Computed values

hydroxylated (-111) surface of monoclinic ZrO2 with 4.5 bridging OH groups per nm², surface Zr atom (bonded to 6 O, and to N of the adsorbate; 1.1 Å below the adsorbate-free surface's top heavy atom) beside intact adsorbed Hf(NMe2)4, coverage 0.75 per nm² by PBEsol ΔSCF on r2SCAN+rVV10 geometries (remark: its lab check passed, but had no case like this; a bond of the surface opens; less sure for a transition metal in a compound) -> XPS chemical shift of Zr 3d5/2 from the substrate component 0.21 eV